Calculated properties

r²SCAN run on CoNiGaAs [Pmn2_1, #31], without spin polarization finished: E_form = -0.24 eV per atom
r²SCAN run on YNbCo [R-3m] finished: E_form = 0.17 eV per atom
r²SCAN run on Sr2CoTeSe5 [P1] finished: E_form = -1.11 eV per atom
r²SCAN run on Fe2PdSi2 [C2/m] finished: E_form = -0.14 eV per atom